With HSE, we obtain for Au on Ga's site in zinc-blende GaP (F-43m) (charge -1, spin 1/2, about Cs symmetry, nucleus: Au with 4 P at 2.40 to 2.42 Å, part of the defect, 2.42 Å from the atom with the most spin) (remark: transition-metal guests' couplings missed their lab check; the orbital term is left out, and may be large) a principal ¹⁹⁷Au hyperfine value (smallest in size) of -19.0 MHz, a principal ¹⁹⁷Au hyperfine value (middle in size) of -60.6 MHz, a principal ¹⁹⁷Au hyperfine value (largest in size) of -69.9 MHz and a core-polarization part of the isotropic ¹⁹⁷Au hyperfine coupling of -24.1 MHz.
Calculations on an Os-on-Mo substitution (OsMo) in tetragonal MoSi₂ (#139) (Δμi ≤ 0 and vacancy E_f ≥ 0 as the only bounds on the rich limits, no limits from other compounds) with PBEsol on r2SCAN geometries (remark: not checked against measurements; may not be converged with the cell's size) yield a solution energy (Mo-rich, Os from bulk Os) of 0.87 eV and a solution energy (Si-rich, Os from bulk Os) of -0.93 eV.
Calculations on interstitial O near the interface of amorphous ZrO2 on amorphous Al2O3 (0.9 Å into the amorphous Al2O3 from interface 1, bonded to 2 Al + 1 Zr at charge +2, bonded to 3 Al at charge -2) with HSE (remark: one site in one model; the defect moves or rebonds away from this site) yield a net spin moment (charge state +1) of 1 μB, a length of the O atom's shortest bond, to Al (charge state +1) of 1.745 Å, an intrinsic atomic orbital (IAO) charge of the O atom (charge state +1) of -0.85 e and a largest Hirshfeld spin of one atom, on O (charge state +1) of 0.72 μB.
Calculations on a C atom (in C9H15Pt; bonded to H, 2 C and Pt, and to Ir of the surface; one of 2 alike) of the adsorbed product of the step Pt(MeCp)Me3 → C9H15Pt* + H* (Pt(MeCp)Me3 dissociates at a C-H bond of the ring's methyl) on bare (111)-oriented iridium surface (surface coverage 0.98 nm⁻²) with PBEsol ΔSCF on r2SCAN+rVV10 geometries (remark: not checked against measurements; the product may have lower forms) yield a core-level C 1s binding-energy shift (relative to C bonded to H, 2 C and Pt in gaseous Pt(MeCp)Me3, C-C 1.43 Å, C-Pt 2.33 Å, after adding the adsorbate-free surface's work function) of 0.26 eV.
Calculations on a shorted capacitor of tetragonal (P4mm) PbZr0.5Ti0.5O3 (001) between Pd(001) electrodes (17 cation planes thick, ending in (Zr,Ti)O2, ordered alloy, fcc Pd strained to fit the film, abrupt single-domain model, planes counted from the interface that the polarization points away from) with r2SCAN+rVV10 (remark: not checked against measurements) yield an out-of-plane polar cation-anion offset in cation plane 1 of 0.30 Å, an out-of-plane polar cation-anion offset in cation plane 2 of 0.38 Å, an out-of-plane polar cation-anion offset in cation plane 3 of 0.32 Å, an out-of-plane polar cation-anion offset in cation plane 4 of 0.43 Å, an out-of-plane polar cation-anion offset in cation plane 5 of 0.32 Å and an out-of-plane polar cation-anion offset in cation plane 6 of 0.43 Å.
With rev-vdW-DF2, we obtain for the band of the skeletal bend at C bonded to two C and O (mixed with the rock of CH3 bonded to C; C-C stretch of CH bonded to two C; the highest in wavenumber of 4 such; 2 modes per cell) at the reacting site after the step Si-H* + Ir(acac)3 → Si-Ir(acac)2* + Hacac on Si(100)-(2×1), with one H on each dimer atom (1.2 nm² cell) (remark: not checked against measurements; the product may have lower forms) an infrared intensity (per cell, field normal to the surface) of 0.1 km/mol.
Calculations on a surface Hf atom (bonded to 5 O, and to N of the adsorbate; 1.1 Å below the adsorbate-free surface's top heavy atom) beside the adsorbed product of the step Hf(NMe2)3* → Hf(NMe2)2* + NMe2* (earlier: Hf(NMe2)4 dissociates at its bond to NMe2) on bare monoclinic-phase HfO₂ (-111) substrate (surface coverage 0.76 nm⁻²) with r2SCAN ΔSCF on r2SCAN+rVV10 geometries (remark: its lab check passed, but had no case like this; the product may have lower forms; less sure for a transition metal in a compound) yield a core-level Hf 4f7/2 binding-energy shift (relative to the substrate's own line) of -0.03 eV, an initial-state part of the Hf 4f7/2 shift (relative to the substrate's own line) of -0.04 eV and a final-state (screening) part of the Hf 4f7/2 shift (relative to the substrate's own line) of 0.01 eV.
Calculations on a Ga atom (bonded to 4 O; 3.67 Å from the defect) at an O vacancy (charge +2; the missing O was bonded to 2 Ga and 1 Zn; nearest metals Zn at 2.2 Å, Ga at 2.9 Å, Ga at 3.4 Å, Ga at 3.4 Å and Zn at 3.4 Å) in a-Ga-Zn-O (cation ratio Ga:Zn = 2:1) with LAK on r2SCAN geometries (remark: such values missed their lab check; a learned potential made the glass; includes a lasting rearrangement of the glass; the sign means little, as η is near 1) yield a quadrupole coupling C_Q of ⁷¹Ga of 16.2 MHz.
Calculations on the P–N complex (PSi–NO) in zircon-type HfSiO₄ (charge -1, spin 1/2, about C1 symmetry, nucleus: P with 3 O at 1.55 to 1.58 Å and 1 N at 1.56 Å, part of the defect, 3.65 Å from the atom with the most spin) with PBEsol on HSE06 geometries (remark: this charge is never the stable one; not a gapped ground state in this method) yield a net spin on the atom (in its Voronoi cell) of 0.015 electrons.
Calculations on a Si atom (bonded to 4 O at 1.58 to 1.69 Å; bonded to the added O; 2.8 Å into the amorphous SiO2 from the electrode's outer plane) at interstitial O (1.8 Å into the amorphous SiO2 from the electrode's outer plane) in a stack of TiN(001)/a-SiO₂/TiN(001) stack with 1.7 extra O atoms per nm² with r2SCAN ΔSCF (remark: atoms' shifts narrowly missed their lab check; one small model of the interface; the frozen core made Si's shifts 12% too large in test molecules) yield a core-level Si 2p binding-energy shift (relative to the same atom without the defect) of 0.13 eV.
With optB86b-vdW on r2SCAN geometries, we obtain for a Nb-on-Al substitution (NbAl) in tetragonal Al₃Ti (#139) (most favorable crystallographically distinct site, rich conditions limited only by the pure elements or spontaneous vacancies, no other intermetallics or compounds included) (remark: not checked against measurements) a solution energy (Ti-rich, Nb from bulk Nb) of 0.06 eV and a solution energy (Al-rich, Nb from bulk Nb) of 0.60 eV.
Calculations on the recoil ejection of SO from the surface of monolayer of MoS2, then modified (S replaced by 2 O: 2.9 per nm²) (kick along the outward normal to the group SO as a whole, which has 2 S-O bonds to the surface and whose S lies 0.87 Å below the highest atom, 1.40 nm² cell at 0 K, one trajectory after a recoil of 2.449 eV, the departing fragment being the kicked atoms with any ligands that hung on them, less any that have broken away) with r2SCAN molecular dynamics (remark: may be off, as the trajectory didn't conserve energy well) yield a kinetic energy of the departing fragment along the normal (at 19.81 fs) of 1.53 eV, a kinetic energy of the departing fragment along the normal (at 40.81 fs) of 1.02 eV, a kinetic energy of the departing fragment along the normal (at 67.81 fs) of 0.66 eV, a kinetic energy of the departing fragment along the normal (at 103.81 fs) of 0.40 eV, a kinetic energy of the departing fragment along the normal (at 163.81 fs) of 0.03 eV and a kinetic energy of the departing fragment along the normal (at 394.8 fs) of 0.10 eV.